According to DFT-HSE06, NaTaF6 in Fm-3m has a computed minimum direct energy gap of 8.597 eV.
At the mBJ level, In3SbAs2 in I-4m2 shows a computed minimum direct energy gap of 0.276 eV.
According to vdW-DF-cx, CsNaMg2Sb2 in P-3m1 (constrained to the CsNaCd2Sb2 lattice) has a computed minimum direct energy gap of 1.355 eV.
According to GW (G0W0@HSE06), zinc blende BeSe ((111) in-plane biaxial strain of -2.4%) has a computed minimum direct energy gap of 6.008 eV. Measurements on unstrained BeSe (zincblende, F-43m) find a smallest direct gap of 5.5 eV (direct gap at zone centre).
At the DFT-HSE06 level, BaSbBiO6 in P312 shows a computed minimum direct energy gap of 3.526 eV, a Voigt–Reuss–Hill shear modulus of 38.41 GPa, a modulus of elasticity (Hill average) of 100.5 GPa, a C11 of 192.8 GPa, a C12 of 97.02 GPa and a C13 of 45.69 GPa.
At the DFT-r2SCAN level, LaAuS2 in P21/m (uniaxially strained by +1.2% along [100]) shows a computed minimum direct energy gap of 1.696 eV.
At the HSE06+D3(BJ) level, Sb3ScSe2S2Te2 in Cm shows a computed minimum direct energy gap of 1.222 eV.
At the DFT-r2SCAN level, In3AlSb3As in Cm (-1% uniaxial strain along [100]) shows a computed minimum direct energy gap of 0.402 eV.